Simulation summary

- Ca2Pt3InAl4 (P-4m2): r²SCAN electrons per atom (filled shells, Al 3p) 2.3, band centre from the Fermi level (filled shells, Al 3p) -3.32 eV
- C20H24CdCl2N8 (P-1): r²SCAN+rVV10 shifted to the HSE06 gap refractive index at 589 nm (at 39° from b) 1.65, refractive index at 589 nm (at 25° from c) 1.80, refractive index at 589 nm (along a) 2.03
- Ca4H5Si3B5O20 (P1): r²SCAN electrons per atom (filled shells, O 2p) 5.1, band centre from the valence band top (filled shells, O 2p) -3.06 eV
- Ni2NbMg (Fm-3m): r²SCAN reflectance (450 nm) 54 %, reflectance (550 nm) 53 %, reflectance (633 nm) 53 %, reflectance (650 nm) 52 %